Simulation summary

| crystal | space group | functional | average distance from the Cl site to its 3 nearest neighbors [angstrom] |
|---|---|---|---|
| CrMn$_2$Cl$_6$ | C2/m | r2SCAN+rVV10 | 2.532 |
| CaSnCl$_4$ | C2/m | rev-vdW-DF2 | 2.807 |